DFT results

NiPtSi2 (P4mm), (110) surface plane, film 4.6 angstroms in thickness | GGA-PBEsol | density of states within about 0.2 eV of the Fermi energy: 0.241 states/eV per atom
L12 Fe3Pt (Pm-3m), Pb substituting for Pt, 25% Pb | GGA-PBEsol | density of states within about 0.4 eV of the Fermi energy: 1.138 states/eV per atom | DOS spin polarization near EF: -34.11 % | total spin moment ms of the cell: 30.67 μ_B | maximum site-projected spin moment: 2.474 μ_B
rock-salt PbTe (Fm-3m), (110) surface plane, film 4.6 angstroms in thickness | WC (remark: doubtful: it includes the strain energy of another functional's geometry) | γ_surf: 0.3 J m⁻²
PdPt5GeSi5 (P4mm) | r²SCAN+D3(BJ)-ATM | density of states within about 0.4 eV of the Fermi energy: 0.165 states/eV per atom
NiCo2FeB2 (Cm) | GGA-PBEsol | unit cell dimension a: 6.931 Å | b: 4.175 Å | lattice parameter c: 4.937 Å
ZrTe2 (P-3m1), ultrathin sheet, 1-layer | LDA (VWN) | density of states within about 0.2 eV of the Fermi energy: 0.346 states/eV per atom
rock-salt NbC (Fm-3m), (001) surface plane, film 9.0 angstroms in thickness | GGA-PBEsol | density of states within about 0.2 eV of the Fermi energy: 0.411 states/eV per atom
Ga2AsBi (R3m), (11-20) surface plane, film 10.5 angstroms in thickness | revPBE | ionization potential (IP): 4.1 eV
KO3Br (R3m), (11-20) surface plane, film 14.8 angstroms in thickness | WC | electron affinity χ: 2.6 eV
rock-salt SrTe (Fm-3m), iodine incorporated on the tellurium sublattice, substituted fraction x = 1/16 | LDA (remark: doubtful: it includes the strain energy of another functional's geometry) | energy of substitution: 0.4 eV
Cd3Sc (P63/mmc) | r²SCAN+rVV10 | density of states within about 0.4 eV of the Fermi energy: 0.539 states/eV per atom
ordered Ta5Ge1.5Si1.5 (Fmm2), neutral tantalum vacancy (next to 2 Ge, 3 Si and 6 Ta), 32 atoms per supercell | revTPSS | density of states within about 0.4 eV of the Fermi energy: 0.364 states/eV per atom
Ge2Sn (P-3m1) | GGA-PBE | unit cell dimension a: 4.293 Å | lattice parameter c: 10.55 Å | density: 5.208 g cm⁻³ | mean NN distance: 2.579 Å | minimum interatomic distance excluding H atoms: 2.488 Å
ZrHf2CN2 (P-3m1), neutral carbon antisite on the nitrogen site, 24 atoms per supercell | r²SCAN | density of states within about 0.4 eV of the Fermi energy: 0.248 states/eV per atom
ordered GaSe0.5S0.5 (R3m), ultrathin sheet, 1-layer | PBE0@PBE (remark: doubtful) | electron affinity χ: 3.0 eV
cubic CdRbCl3 | HSE06@PBE | calculated bandgap: 3.0 eV